Calculated properties

According to DFT-r2SCAN, a Zn atom (bonded to 4 O; 3.80 Å from the defect) at an O vacancy holding one H (charge +1; as H on metal; the missing O was bonded to 2 In and 2 Zn; nearest metals Zn at 1.9 Å, In at 2.1 Å, In at 2.3 Å, Zn at 2.9 Å and Zn at 3.5 Å) in amorphous In-Zn-O with In:Zn = 1:2 (remark: such values missed their lab check; a learned potential made the glass) has a quadrupole coupling C_Q of ⁶⁷Zn of 19.0 MHz and a field-gradient asymmetry η of 0.43.
According to DFT-r2SCAN, a Zn atom (bonded to 4 O at 1.98 to 2.14 Å) in amorphous In-Ga-Zn-O (In:Ga:Zn = 3:1:2) (pristine, quenched model 3) (remark: such values missed their lab check; a learned potential made the glass) has a quadrupole coupling C_Q of ⁶⁷Zn of 31.2 MHz and a field-gradient asymmetry η of 0.38.
At the LAK on r2SCAN geometries level, a Zn atom (bonded to 4 O; 2.75 Å from the defect) at an O vacancy holding one H (charge -1; as H on metal; the missing O was bonded to 1 Ga and 2 Zn; nearest metals Ga at 1.8 Å, Zn at 2.3 Å, Zn at 2.7 Å, In at 3.1 Å and Ga at 3.8 Å) in amorphous InGaZnO4 of low density (4.75 g/cm³) (remark: such values missed their lab check; a learned potential made the glass; metals trap two of the electrons, and in HSE06 such forms are almost never as stable as charge +1) shows a quadrupole coupling C_Q of ⁶⁷Zn of 26.6 MHz.
According to LAK on r2SCAN geometries, a Zn atom (bonded to 4 O; 2.35 Å from the defect) at interstitial H (charge -1; as a hydroxyl; nearest metals Ga at 2.3 Å, Zn at 2.3 Å, In at 2.6 Å, Ga at 2.8 Å and Ga at 3.0 Å) in amorphous In-Ga-Zn-O (In:Ga:Zn = 1:2:1) (remark: such values missed their lab check; a learned potential made the glass; it may ionize in a larger cell; metals trap two of the electrons, and in HSE06 such forms are almost never as stable as charge +1) has a quadrupole coupling C_Q of ⁶⁷Zn of -18.4 MHz.
At the DFT-r2SCAN level, a Zn atom (bonded to 4 O at 1.93 to 2.07 Å) in amorphous In-Ga-Zn-O (In:Ga:Zn = 1:3:6) (pristine, quenched model 3) (remark: such values missed their lab check; a learned potential made the glass) shows a quadrupole coupling C_Q of ⁶⁷Zn of 16.6 MHz and a field-gradient asymmetry η of 0.73.
According to DFT-r2SCAN, a Zn atom (bonded to 4 O at 1.93 to 2.02 Å) (the higher in coupling of 2 such) in amorphous In-Zn-O with In:Zn = 1:1 (pristine, quenched model 1) (remark: such values missed their lab check; a learned potential made the glass) has a quadrupole coupling C_Q of ⁶⁷Zn of 15.9 MHz and a field-gradient asymmetry η of 0.53.
According to LAK on r2SCAN geometries, a Zn atom (bonded to 3 O and 1 H; to 4 O without the defect; 1.73 Å from the defect) at an O vacancy holding one H (charge +1; as H on metal; the missing O was bonded to 1 Ga and 2 Zn; nearest metals Ga at 1.7 Å, Zn at 1.9 Å, Zn at 2.9 Å, Ga at 3.4 Å and Zn at 3.4 Å) in amorphous In-Ga-Zn-O (In:Ga:Zn = 1:1:4) (remark: such values missed their lab check; a learned potential made the glass) has a quadrupole coupling C_Q of ⁶⁷Zn of -15.1 MHz.
According to LAK on r2SCAN geometries, a Zn atom (bonded to 3 O; to 4 O without the defect; 2.56 Å from the defect) at an O vacancy holding one H (charge +1; as H on metal; the missing O was bonded to 2 In and 2 Zn; nearest metals In at 2.1 Å, Zn at 2.2 Å, Zn at 2.6 Å, In at 2.6 Å and Zn at 3.3 Å) in amorphous In-Zn oxide (In:Zn = 2:1) (remark: such values missed their lab check; a learned potential made the glass) has a quadrupole coupling C_Q of ⁶⁷Zn of 54.6 MHz.
At the HSE06 on r2SCAN geometries level, a Zn atom (bonded to 4 O; 2.94 Å from the defect) at interstitial H (charge -1; as a hydroxyl; nearest metals Zn at 2.4 Å, Zn at 2.5 Å, In at 2.5 Å, Zn at 2.5 Å and In at 2.9 Å) in amorphous In-Ga-Zn-O (In:Ga:Zn = 5:1:6) (remark: such values missed their lab check; a learned potential made the glass; metals trap two of the electrons, and in HSE06 such forms are almost never as stable as charge +1; includes a lasting rearrangement of the glass) shows a quadrupole coupling C_Q of ⁶⁷Zn of 23.7 MHz.
According to r2SCAN with semicore states, a Zn atom (bonded to 4 O at 1.95 to 2.01 Å) in amorphous In-Ga-Zn-O (In:Ga:Zn = 4:2:3) (pristine, quenched model 5) (remark: such values missed their lab check; a learned potential made the glass) has a quadrupole coupling C_Q of ⁶⁷Zn of 30.1 MHz.
According to DFT-r2SCAN, a Zn atom (bonded to 4 O at 1.92 to 2.07 Å) in amorphous In-Ga-Zn oxide (In:Ga:Zn = 2:2:1) (defect-free, quenched sample 1) (remark: such values missed their lab check; a learned potential made the glass) has a quadrupole coupling C_Q of ⁶⁷Zn of 18.2 MHz and a field-gradient asymmetry η of 0.55.
At the LAK on r2SCAN geometries level, a Zn atom (bonded to 5 O; 3.44 Å from the defect) at interstitial H (charge -1; as a hydroxyl; nearest metals Zn at 2.1 Å, In at 2.5 Å, In at 2.5 Å, In at 2.6 Å and In at 3.2 Å) in amorphous In-Zn oxide (In:Zn = 5:1) (remark: such values missed their lab check; a learned potential made the glass; it may ionize in a larger cell; metals trap two of the electrons, and in HSE06 such forms are almost never as stable as charge +1) shows a quadrupole coupling C_Q of ⁶⁷Zn of -19.7 MHz.
According to HSE06 on r2SCAN geometries, a Zn atom (bonded to 4 O at 1.94 to 2.04 Å) in amorphous In-Ga-Zn oxide (In:Ga:Zn = 5:1:3) (defect-free, quenched sample 2) (remark: such values missed their lab check; a learned potential made the glass) has a quadrupole coupling C_Q of ⁶⁷Zn of 18.3 MHz.
According to DFT-r2SCAN, a Zn atom (bonded to 4 O; 4.00 Å from the defect) at an O vacancy holding one H (charge -1; as H on metal; the missing O was bonded to 2 In and 2 Zn; nearest metals Zn at 1.5 Å, Zn at 2.1 Å, In at 2.5 Å, In at 2.5 Å and In at 2.9 Å) in amorphous In-Ga-Zn-O (In:Ga:Zn = 2:1:1) (remark: such values missed their lab check; a learned potential made the glass; it may ionize in a larger cell; metals trap two of the electrons, and in HSE06 such forms are almost never as stable as charge +1; includes a lasting rearrangement of the glass) has a quadrupole coupling C_Q of ⁶⁷Zn of -17.5 MHz and a field-gradient asymmetry η of 0.21.
At the DFT-r2SCAN level, a Zn atom (bonded to 4 O; 3.46 Å from the defect) at interstitial H (charge -1; as H on metal; nearest metals Zn at 1.6 Å, Zn at 2.7 Å, Zn at 2.8 Å, Zn at 3.0 Å and Zn at 3.2 Å) in amorphous Ga-Zn-O with Ga:Zn = 1:5 (remark: such values missed their lab check; a learned potential made the glass; usually not the lowest form at this charge; includes a lasting rearrangement of the glass; the sign means little, as η is near 1) shows a quadrupole coupling C_Q of ⁶⁷Zn of 17.6 MHz and a field-gradient asymmetry η of 0.94.
According to LAK on r2SCAN geometries, a Zn atom (bonded to 4 O at 1.95 to 2.02 Å) in amorphous In-Ga-Zn-O (In:Ga:Zn = 1:3:2) (pristine, quenched model 1) (remark: such values missed their lab check; a learned potential made the glass) has a quadrupole coupling C_Q of ⁶⁷Zn of 24.1 MHz.
At the DFT-r2SCAN level, a Zn atom (bonded to 4 O; 3.18 Å from the defect) at an O vacancy (charge 0; the missing O was bonded to 2 In and 2 Zn; nearest metals Zn at 1.6 Å, In at 2.0 Å, Zn at 2.2 Å, In at 2.6 Å and Zn at 2.7 Å) in amorphous In-Zn oxide (In:Zn = 1:3) (remark: such values missed their lab check; a learned potential made the glass; it may ionize in a larger cell) shows a quadrupole coupling C_Q of ⁶⁷Zn of 15.8 MHz and a field-gradient asymmetry η of 0.08.
According to LAK on r2SCAN geometries, a Zn atom (bonded to 4 O at 2.01 to 2.02 Å) in amorphous In-Ga-Zn oxide (In:Ga:Zn = 2:1:3) (defect-free, quenched sample 1) (remark: such values missed their lab check; a learned potential made the glass) has a quadrupole coupling C_Q of ⁶⁷Zn of -16.0 MHz.
According to HSE06 on r2SCAN geometries, a Zn atom (bonded to 4 O; to 5 O without the defect; 2.03 Å from the defect) at an O vacancy (charge 0; the missing O was bonded to 2 Ga and 1 Zn; nearest metals Ga at 1.5 Å, Ga at 1.6 Å, Zn at 2.0 Å, Zn at 2.7 Å and Zn at 3.6 Å) in amorphous Ga-Zn-O with Ga:Zn = 1:2 (remark: such values missed their lab check; a learned potential made the glass) has a quadrupole coupling C_Q of ⁶⁷Zn of 38.4 MHz.
At the HSE06 on r2SCAN geometries level, a Zn atom (with a share of the trapped electrons; neighbours O at 1.93, 2.08 and 2.14 Å; nearest metal Ga at 2.41 Å; 3.67 Å from the defect) at interstitial H (charge -1; as a hydroxyl; nearest metals Ga at 2.4 Å, Zn at 2.4 Å, Ga at 2.7 Å, Ga at 2.8 Å and Ga at 2.8 Å) in amorphous Ga-Zn-O with Ga:Zn = 1:1 (remark: such values missed their lab check; a learned potential made the glass; metals trap two of the electrons, and in HSE06 such forms are almost never as stable as charge +1; includes a lasting rearrangement of the glass) shows a quadrupole coupling C_Q of ⁶⁷Zn of -20.7 MHz and a field-gradient asymmetry η of 0.46.
According to LAK on r2SCAN geometries, a Zn atom (bonded to 5 O; 3.85 Å from the defect) at an O vacancy (charge +2; the missing O was bonded to 3 Ga; nearest metals Ga at 2.3 Å, Ga at 2.3 Å, Ga at 2.6 Å, Ga at 2.8 Å and Ga at 3.5 Å) in amorphous Ga-Zn-O with Ga:Zn = 5:1 (remark: such values missed their lab check; a learned potential made the glass) has a quadrupole coupling C_Q of ⁶⁷Zn of -14.5 MHz.
At the HSE06 on r2SCAN geometries level, a Zn atom (neighbours O at 1.93, 1.96, 2.02 and 2.12 Å; nearest metal Zn at 3.10 Å; 2.3 Å from the defect) at an O vacancy (charge +2; the missing O was bonded to 2 In and 2 Zn; nearest metals In at 2.0 Å, Zn at 2.3 Å, Zn at 2.3 Å, In at 3.0 Å and Zn at 3.4 Å) in amorphous In-Ga-Zn oxide (In:Ga:Zn = 3:1:1) (remark: such values missed their lab check; a learned potential made the glass; includes a lasting rearrangement of the glass) shows a quadrupole coupling C_Q of ⁶⁷Zn of -23.0 MHz and a field-gradient asymmetry η of 0.60.
According to DFT-r2SCAN, a Zn atom (bonded to 4 O; to 5 O without the defect; 2.13 Å from the defect) at an O vacancy (charge 0; the missing O was bonded to 2 In and 1 Zn; nearest metals In at 1.7 Å, In at 1.9 Å, Zn at 2.1 Å, In at 3.4 Å and In at 3.5 Å) in amorphous In-Ga-Zn-O (In:Ga:Zn = 10:1:1) (remark: such values missed their lab check; a learned potential made the glass; it may ionize in a larger cell) has a quadrupole coupling C_Q of ⁶⁷Zn of 19.1 MHz and a field-gradient asymmetry η of 0.80.
At the DFT-r2SCAN level, a Zn atom (bonded to 4 O at 1.84 to 2.26 Å) in amorphous In-Ga-Zn-O (In:Ga:Zn = 1:1:2) (pristine, quenched model 2) (remark: such values missed their lab check; a learned potential made the glass) shows a quadrupole coupling C_Q of ⁶⁷Zn of -40.1 MHz and a field-gradient asymmetry η of 0.84.